DFT results

[r2SCAN] Sr5Si2N6 [C2/c]: mean on-site force constant Φii of Sr = 115 N/m, mean on-site force constant Φii of Si = 488 N/m, mean on-site force constant Φii of N = 222 N/m
[HSE06 with spin–orbit coupling] KLaGeS4 [P2_1], mobile electrons: Seebeck coefficient at 600 K and a carrier concentration of 1e+18 cm⁻³ = -636 uV/K, Seebeck coefficient at 600 K and a carrier concentration of 1e+19 cm⁻³ = -438 uV/K, Seebeck coefficient at 600 K and a carrier concentration of 1e+20 cm⁻³ = -244 uV/K, Seebeck coefficient at 600 K and a carrier concentration of 1e+21 cm⁻³ = -78 uV/K